Formula & Space group & Case & Method & Remark & Volume [Å³/atom] \\
\hline
ZrTiN2I2 & Pmm2 & -2.4% strain applied along the [100] axis & PET-OMAD-S+D3(BJ) (machine-learned potential) & - & 20.5 \\
PtTiN2 & R-3m & - & SevenNet-l3i5 (machine-learned potential) & doubtful: it relaxed to a cell whose proportions differ from the given one's by over 8% & 10.6 \\